DFT results

Cs4Hf5O12 in #164 by r2SCANh → calculated energy gap 5.2 eV
YWN3 in #40 by r2SCAN → average volume per atom 12 Å³/atom
manganese dihydride in #139, transition: Curie by PBE → ΔE (magnetically ordered → spin-disordered) 163 meV per spin, proportion of spin magnitude preserved under magnetic disorder 92 %, pressure of the spin-disordered paramagnetic state relative to the magnetically ordered state -1.3 GPa
La2RhAuSn2 in #11 by r2SCAN → density ρ 9.15 g/cm3, energy relative to competing phases 28 meV atom⁻¹, atomization energy per atom 4.79 eV atom⁻¹, DOS at the Fermi level 0.69 per eV per atom
Ca5Si2N6 in #12 by r2SCAN → average volume per atom 15 Å³/atom
Sc2Fe3Co in #166 by PBE → average volume per atom 14 Å³/atom
double perovskite Sr2AlSbO6 by HSE06 → calculated lowest direct bandgap 4.13 eV
Li2Mn2OS2 in #64 by r2SCAN → net spin moment 0.0 μB/atom
InCrO3 in #161, start: HSE06 by G0W0 from HSE06 → QP energy gap Eg from HSE06-based G0W0 3.80 eV, spin-conserving Eg^dir (G0W0/HSE06) 4.07 eV, spin splitting of the conduction band edge (HSE06+G0W0) 0.07 eV, exchange splitting of the valence band maximum from G0W0 on top of HSE06 1.40 eV
ScRhF6 in #148 by r2SCAN → calculated energy gap 2.4 eV
Fe3VO6 in R32 by r2SCAN+U → average volume per atom 10 Å³/atom
rubidium cyanate in #46 by r2SCAN → net spin moment 0.0 μB/atom
RbVF6 in #148, no spin by r2SCAN → average volume per atom 16 Å³/atom
LaAuS2 in P21/c by r2SCAN → formation energy from the elements -1.6 eV atom⁻¹
KFePdF6 in Pmna by r2SCANh → net spin moment 0.0 μB/atom
Ag(AsF6)F in #74, species: AsF5 by r2SCAN → energy required to release solid AsF5 0.43 eV per formula unit, weight fraction released as AsF5 in the first step 53.8 %
RuPdPt7Pb in #139 by r2SCAN → average volume per atom 16 Å³/atom
ytterbium telluride in #194 by PBE → net spin moment 0.0 μB/atom
Al2Ta4O13 in #12 by PBE → average volume per atom 13 Å³/atom
LiOH·4H2O in #1 by r2SCAN+D4 → net spin moment 0.0 μB/atom
LiCoMoCl6 in P321 by r2SCAN+U+rVV10 → net spin moment 0.0 μB/atom
Zr5Ga3Si in #193 by r2SCAN → average volume per atom 19 Å³/atom
Na5Ru2P2 in I4/mmm by r2SCAN → density ρ 2.84 g/cm3, energy relative to competing phases 32 meV atom⁻¹, atomization energy per atom 3.18 eV atom⁻¹, DOS at the Fermi level 0.37 per eV per atom
VCoAl5 in #123 by r2SCAN → net spin moment 0.3 μB/atom